Calculations on a Zn atom (bonded to 3 O; to 4 O without the defect; 1.97 Å from the defect) at an O vacancy with one H 2.3 Å away (charge -1; as H on metal; the missing O was bonded to 1 In and 3 Zn; the metals nearest to the vacant site are In at 1.9 Å, Zn at 2.0 Å, Zn at 2.2 Å, Zn at 2.2 Å and In at 3.0 Å) in amorphous In-Zn oxide (In:Zn = 1:1) with r2SCAN (remark: such values missed their lab check; a learned potential made the glass; it may ionize in a larger cell; metals trap two of the electrons, and in HSE06 such forms are almost never as stable as charge +1) yield a QCC C_Q for Zn-67 of -13.2 MHz and an EFG tensor asymmetry of 0.82. Calculations on the nearest metal to an H on metal at an O vacancy holding two H (charge +2) in amorphous In-Zn oxide (In:Zn = 2:1) with LAK on r2SCAN geometries (remark: such values missed their lab check, which had only other elements; a learned potential made the glass; some sites include a lasting rearrangement of the glass) yield an average magnitude of C_Q = e²qQ/h for ¹¹⁵In over 6 sites where the species is In of 234 MHz, a lowest absolute value of C_Q(¹¹⁵In) across 6 sites occupied by indium of 180 MHz, a max abs(C_Q) for ¹¹⁵In over 6 sites where that atom is In of 356 MHz and a 1σ variation over 6 In sites in the unsigned ¹¹⁵In NMR quadrupolar coupling C_Q of 63 MHz. With HSE06, we obtain for O incorporated on the N sublattice paired with Si incorporated on the Al sublattice in w-AlN (charge -1, spin 1/2, about Cs symmetry, nucleus: Al with 4 N at 1.86 to 1.89 Å, 3.04 Å from the atom with the most spin, mean of 2 alike) (remark: the isotropic part lacks core polarization) a smallest-magnitude principal value of the ²⁷Al hyperfine tensor of 23.2 MHz, an aluminum-27 A-tensor principal value ranked second by magnitude of 23.5 MHz and a largest-magnitude principal value of the ²⁷Al hyperfine tensor of 26.3 MHz. Calculations on Fe in an interstitial position in WO3 (P2_1/c) with DD-RSH-CAM (remark: a lower state may be missing; a further charge may be stable; a charge may not be stable; this method missed its lab check) yield a most positive stable charge of 6 e and a lowest stable charge state of 0.00 e. With r2SCAN-D4/SMD//B3LYP-D4, we obtain for Al-N bond oxidation in an aqueous medium with H2O2 as the oxidizing agent (AlN represented by an AlCl2(H2O)-NH2 cluster) (3 extra explicit H2O, [etchant] = 1 M, multistep oxidation pathway) (remark: this method missed its lab check; the change with temperature is unreliable; B3LYP-D4 and ωB97M-V disagree, so the saddle may be misplaced; the metal has fewer neighbors than in many solids, so may react far more easily than its film; the metal may hold too few waters; ωB97M-V's barriers on metals are below measured ones) a log10 of the Eyring rate constant per bond (s⁻¹) at 80 °C and 1 M etchant of -5.0. Calculations on an O atom (bonded to 1 Ga and 3 Zn; 3.19 Å from the defect) at an O vacancy (charge +2; the missing O was bonded to 2 Ga and 1 Zn; nearest metals Ga at 1.8 Å, Zn at 1.9 Å, Ga at 2.7 Å, In at 3.1 Å and Zn at 3.1 Å) in amorphous phase of In-Ga-Zn-O with 1:3:6 cation stoichiometry with LAK on r2SCAN geometries (remark: such values missed their lab check; a learned potential made the glass; the sign means little, as η is near 1) yield a ¹⁷O quadrupolar coupling constant C_Q of -4.39 MHz. With PBEsol ΔSCF on r2SCAN+rVV10 geometries, we obtain for a C atom (in C3H9Si; bonded to 3 H and Si; C-Si 1.90 Å) of reacted SiMe3Cl (split into C3H9Si (on O) and Cl (on Hf)) on clean a-HfO2 slab (adsorption density 0.84 nm⁻²) (remark: its lab check passed, but had no case like this; one small patch, and a learned potential made the glass; other products may be lower) a C 1s core-level binding energy (CLBE, from the surface's pre-adsorption vacuum level, aligned to one measured peak) of 289.56 eV. With r2SCAN, we obtain for an O atom (bonded to 1 In and 2 Ga; 2.69 Å from the defect) at an O vacancy (charge 0; the missing O was bonded to 3 In and 1 Ga; nearest metals In at 1.8 Å, In at 2.0 Å, Ga at 2.1 Å, In at 2.7 Å and Ga at 3.7 Å) in amorphous In-Ga oxide (In:Ga = 3:1) (remark: not checked against measurements; a learned potential made the glass; it may ionize in a larger cell; with the core hole its sign may differ) an O 1s XPS binding energy shift (initial-state approximation) referenced to the mean of all O sites in the defect-free film of -0.25 eV and an initial-state O 1s core-level binding energy shift relative to the same atom in the defect-free structure of 0.30 eV. With rev-vdW-DF2//r2SCAN+rVV10, we obtain for TaCl5-adsorbed hydroxylated wurtzite ZnO(0001) slab with 5.6 bridging OH/nm² (molecular adsorbate, areal density 0.92 nm⁻²) (remark: not checked against measurements; the slab has an unscreened polarization field; at best metastable, as a reacted form is lower in r2SCAN+rVV10; a bond of the surface opens) a binding energy to the surface (negative if bound) of -3.67 eV. Calculations on Li on Ga's site next to interstitial Li in β-Ga2O3 (C2/m) (charge 0, spin 1/2, on the Ga site with 4 O at a mean 1.84 Å, about C1 symmetry, nucleus: Ga with 4 O at 1.82 to 1.87 Å, 3.26 Å from the atom with the most spin) with HSE06 (remark: a lower, rearranged state exists) yield an atomic spin population (Voronoi partitioning) of -0.002 electrons, a Ns↑ − Ns↓ in the atom's PAW sphere of -0.001 electrons, a p contribution to the site's PAW-sphere spin magnetisation of -0.002 electrons and a Nd↑ − Nd↓ in the atom's PAW sphere of 0.001 electrons. Calculations on the band of the umbrella of CH3 bonded to Ga (2 modes per cell) at the reacting site after the step O-SiMe3* + GaMe3 → O-GaMe2* + SiMe4 (earlier: SiMe3(NMe2) binds at O-H and loses NMe2 as HNMe2) on α-cristobalite SiO2(101) with a single-silanol density of 4.9 nm⁻² (1.6 nm² surface cell) with rev-vdW-DF2 (remark: such values missed their lab check in r2SCAN+rVV10; the product may have lower forms) yield an intensity-weighted average harmonic wavenumber of 1198 1/cm. Calculations on HfO2:(Al,Ta) in the polar Pca2₁ phase, on 6.25% and 6.25% of cation sites respectively (Hf28Al2Ta2O64 SQS supercell, one configuration, matched to the polar phase's (001) plane at 0% biaxial strain, own lowest-energy orientation) with r2SCAN+rVV10 (remark: not checked against measurements) yield an energy referenced to the polar Pca21 film of 0.0 meV per formula unit. Calculations on H2SO4-assisted hydrolysis of the Si–N bond in the silicon nitride cluster model Si(OH)3-N(SiH3)2 in aqueous solution (with 3 extra water molecules treated explicitly, 1 mol L⁻¹ preassembled etchant, via an associative pathway) with ωB97M-V/SMD//B3LYP-D4 (remark: this method missed its lab check) yield a product-complex free energy at 25 °C, referenced to the free reactants of -14.4 kJ/mol. With r2SCAN, we obtain for In2O3 (Ia-3) with Ce on 3.12% of the In sites (9.5×10²⁰ cm⁻³) (periodic array of neutral dopants, site beside 6 O, at the undoped r2SCAN lattice, site symmetry 2) (remark: not checked against measurements; another form is close in energy, and other methods may prefer it) an average linear lattice strain if the cell were allowed to relax of 0.363 %, a doping-induced linear strain coefficient β (ε = βN) of 3.80 Å³ and a calculated bandgap variation arising from impurity-induced lattice strain alone of -0.062 eV. Calculations on K on Al's site in luzonite Ga3AlAs4 (P-43m) (an ordered alloy) with HSE06 yield a shortest K–As bond length, q = +1 of 2.93 angstrom, a K off-site displacement, q = +1 of 1.18 angstrom, a shortest K–As bond length, q = 0 of 2.84 angstrom, a K off-site displacement, q = 0 of 0.95 angstrom, a shortest K–As bond length, q = -1 of 2.78 angstrom and a K off-site displacement, q = -1 of 0.80 angstrom. With r2SCAN with HSE06 band edges, we obtain for Bi on P's site in zinc-blende BP (F-43m) (in the growth that favours it most, with chemical potentials relative to the elements of 0 eV for Bi and -0.7 eV for P) (remark: not converged with the cell's size; not checked against measurements) a formation energy E_f of the defect with charge 0 for a Fermi level at the top of the valence band of 3.48 eV and a formation energy ΔEf with the Fermi level at the center of the bandgap of 3.48 eV. Calculations on an N atom (bonded to 2 N, and to Co of the surface) of intact adsorbed benzotriazole on uncovered (111) face of CoSi2 with a terminal silicon–cobalt–silicon trilayer (adsorption density 0.91 nm⁻²) with r2SCAN ΔSCF on r2SCAN+rVV10 geometries (remark: not checked against measurements) yield a core-level N 1s binding-energy shift (relative to N bonded to 2 N in gaseous benzotriazole, after adding the adsorbate-free surface's work function) of -0.33 eV, an initial-state part of the N 1s shift (relative to N bonded to 2 N in gaseous benzotriazole, after adding the adsorbate-free surface's work function) of 3.43 eV and a final-state (screening) part of the N 1s shift (relative to N bonded to 2 N in gaseous benzotriazole, after adding the adsorbate-free surface's work function) of -3.76 eV. Calculations on an O atom (in OH; bonded to H, and to Ge of the surface) of the adsorbed product of the step H2O → OH* + H* (H2O dissociates at a bond to H) on bare Ge(100), with buckled dimers (p(2×2)) (coverage 0.78 per nm²) with PBEsol ΔSCF on r2SCAN+rVV10 geometries (remark: the product may have lower forms) yield an O 1s core-level binding energy (CLBE, from the surface's pre-adsorption vacuum level, aligned to one measured peak) of 536.06 eV. With PBEsol on HSE06 geometries, we obtain for Sc incorporated on the Hf sublattice paired with an O vacancy in ordered Hf0.5Zr0.5O2 (Pc) (polar orthorhombic phase, Hf and Zr in alternate (001) planes, charge +2, spin 1/2, on the O site with 2 Hf and 1 Zr at a mean 2.11 Å, about C1 symmetry, nucleus: Hf with 7 O at 2.06 to 2.26 Å, 3.16 Å from the atom with the most spin) an atomic spin population (Voronoi partitioning) of -0.004 electrons. With RPBE on rescaled r2SCAN geometries, we obtain for migration of the S interstitial in TiAl3 (I4/mmm) (remark: not checked against measurements) a migration energy Em within the (001) plane excluding ZPE of 0.64 eV and a migration energy Em within the (001) plane including r2SCAN ZPE of 0.60 eV. Calculations on the cleavage of the Si–Br bond in the Si(SiH3)3–Br cluster model of halogen-etched silicon by HF2⁻ in aqueous solution (no added explicit waters, c(etchant) = 1 mol dm⁻³, via an associative pathway) with ωB97M-V/C-PCM//B3LYP-D4 (remark: this method missed its lab check; rough, as its top isn't a saddle; with so few waters the barrier may be far off) yield an activation free energy at 25 °C (largest rise from the reactants or any earlier minimum) of 23.1 kJ/mol and a log10 of the Eyring rate constant per bond (s⁻¹) at 25 °C and 1 M etchant of 8.7. With TASK on r2SCAN geometries, we obtain for InAlP2:Zn (P-4m2, [Zn] = 3.4×10²⁰ cm⁻³, 3.12% of In sites) (ordered alloy, neutral dopants in a periodic supercell, undoped r2SCAN lattice parameters, without SOC) (remark: the same calculation in HSE06 missed its lab check) a Drude optical mass parallel to c for the rigid valence bands of the undoped host with the same number of holes of 0.680 m_0 and an optical mass for E ⊥ c in the rigid-band model of the undoped crystal at matched hole density of 0.540 m_0. With r2SCAN on HSE06 geometries, we obtain for Ga incorporated on the Al sublattice paired with La incorporated on the Al sublattice in alpha-Al2O3 (charge -1, spin 1/2, about C1 symmetry, nucleus: Ga with 5 O at 1.98 to 2.26 Å, part of the defect and with the most spin) (remark: this charge is never the stable one; the isotropic part lacks core polarization; in a test radical the isotropic part was over 25% off the all-electron value) an isotropic hyperfine parameter a(⁶⁹Ga) of 8507 MHz and a ⁶⁹Ga anisotropic hyperfine parameter b (A∥ = a + 2b) of 11.2 MHz. With r2SCAN, we obtain for a solute Ni atom at the [1-10] symmetric tilt CSL boundary Σ19(331) in FCC Cu (solute on the Cu site 2.3 Å away from the interface plane, boundary area of 1.11 nm² per solute atom) (remark: this method missed its lab check) a solute segregation energy, referenced to a substitutional site in bulk Cu (negative values favour segregation) of 0.09 eV. With CCSD(T)//ωB97X-D3(BJ), we obtain for the gas-phase ion-pair formation e⁻ + TiCl2(OMe)2 → TiCl(OMe)2⁺ + Cl⁻ + e⁻ (remark: not checked against measurements; some of this molecule's thresholds have a large triples correction) a thermochemical threshold at 0 K of 7.98 eV. With r2SCAN+rVV10 on r2SCAN geometries, we obtain for an extra Sc atom in organosilicate glass (SiCOH) with one methyl group to three Si (charge state +2, EF at midgap, averaged over the lowest-energy site of each cell) (remark: not checked against measurements; the glass is a bond-switching model) a formation energy in the Sc-rich limit (bulk Sc reference) of 0.50 eV and a solution energy relative to a free scandium atom of -3.70 eV. Calculations on Ge on Zr's site next to La on Zr's site in monoclinic ZrO2 (P21/c) (charge 0, spin 1/2, about C1 symmetry, nucleus: O with 3 Zr at 2.13 to 2.18 Å and 1 O at 2.15 Å, with the most spin) with HSE06 (remark: a lower, rearranged state exists) yield a smallest-magnitude principal value of the ¹⁷O hyperfine tensor of 23.2 MHz, an intermediate-magnitude principal value of the ¹⁷O hyperfine tensor of 23.4 MHz, a ¹⁷O HFC principal value Aii (greatest in magnitude) of -247 MHz and a core-polarization contribution to the ¹⁷O isotropic hyperfine coupling constant of 77.6 MHz. Calculations on the ligand transfer F* + In(CH3)3 → CH3* + InF(CH3)2, which hands CH3 to a top Si atom (originally bonded to 3 N and 1 F) on β-Si3N4(0001) at a coverage of 6.0 F nm⁻² plus 6.0 NH nm⁻² (1.50 nm² supercell) with rev-vdW-DF2//r2SCAN+rVV10 (remark: not checked against measurements) yield an adsorption energy of the unreacted molecule (negative = exothermic) of -0.46 eV, a reaction energy at infinite separation of both reactants and products of 0.30 eV, a reaction energy from the separated reactants to the adsorbed products, before desorption of -0.35 eV and an energy change on desorption of the gaseous product of 0.66 eV. Calculations on Ta(NMe2)5 adsorbed on fluorinated anatase TiO2(101), with 5.2 terminal F and 5.2 bridging F per nm² (molecular adsorbate, areal density 0.86 nm⁻²) with HSE06-D3//r2SCAN+rVV10 (remark: not checked against measurements; the program warned about an electronic state; the gap nearly closes, so it's sensitive to the cell and method) yield a binding energy to the surface (negative if bound) of -1.45 eV. With a mean-field microkinetic model on r2SCAN+rVV10//rev-vdW-DF2 (worse than guessing on published processes), we obtain for thermal ALD of Pt on Pt(111) from Pt(CH3)3Cp, then chd (doses: 10 Pa for 2 s then 100 Pa for 10 s, with 5 s purges, chd: 1,3-cyclohexadiene) (remark: this model missed its lab check; the precursor already loosens a ligand as it lands; the model has no sink for the precursor's carbon, so any that stays limits growth) a bottom of the ALD process temperature window, scan of 50–400 °C of 50 °C. With RPBE//rev-vdW-DF2, we obtain for CH3N(CH3)CH2C(CH3)O on Al-terminated NiAl(100) (remark: the same calculation in rev-vdW-DF2 missed its lab check on binding energies) a harmonic free energy of adsorption at 10 Pa and 200 °C of -0.20 eV, a harmonic free energy of adsorption at 10 Pa and 300 °C of 0.13 eV and a harmonic free energy of adsorption at 10 Pa and 400 °C of 0.46 eV. With HISS, we obtain for interstitial H in amorphous In2O3 (in cells of 150 atoms) (Fermi energy at EC, chemical potential set by ½H2) (remark: a learned potential made the glass; not checked against measurements) a formation energy standard deviation among defect sites, charge +1 of 0.30 eV and a formation energy standard deviation across sites (charge -1, -1 state restricted to the hydride) of 0.44 eV.